tetragonal Zr2AgCu (P4mm, tetragonal), at the lattice parameters of Ti2AgCu | r2SCAN | average distance from each atom to its closest neighbor 2.649 Å | ⟨d⟩ from the Zr site to its 14 NNs 2.946 Å
tetragonal HfNb2Mo (P4/mmm, tetragonal), sheared by +4.5% between the [001] and [100] axes | r2SCAN | average distance from each atom to its closest neighbor 2.771 Å | minimum first-shell coordination distance d_min of Nb 2.704 Å | longest Nb bond length in the first coordination shell 3.247 Å